First-principles data

Formula & Symmetry & Case & Method & Result \\
\hline
calcite-type indium borate & - & point defect v$_{In}^{×}$, 40 atoms per supercell & mBJ & total spin moment m$_s$ of the cell 3 μB; maximum local spin moment 0.395 μB \\
gold(I) iodide (AuI) & P4$_2$/ncm & nanosheet, 2 ML & PBE+D3(BJ) & avg. NN distance r$_{NN}$ 2.665 Å; height difference Δz between the highest and lowest atoms 11.41 Å; average layer-to-layer distance 6.997 Å \\
Ge$_3$Si$_3$N$_8$ & R3 & point defect v$_{Ge}^{×}$, 28 atoms per supercell & r2SCAN meta-GGA & total spin moment m$_s$ of the cell 4 μB; maximum local spin moment 0.568 μB \\
zinc silicon nitride (ZnSiN$_2$) & R3m & (11-20)-oriented surface, d$_{slab}$ = 7.6 Å & HSE06@PBE & calculated energy band gap 2.57 eV \\